Calculated properties

Task: estimate the r2SCAN+rVV10 result for W2Ta3Na13Se20 (Cc).
Answer: volume per atom 27.1 A^3/atom

Q: What does an estimate of Ce³⁺'s light (r2SCAN+U ΔSCF and a learned potential's force constants) give for BeLu2O4 (Pnma)?
A: The predicted Stokes shift ΔS of the Ce³⁺ activator is 0.31 eV and the estimated spectral width of each of the two luminescence bands of trivalent cerium at 300 K is 249 meV.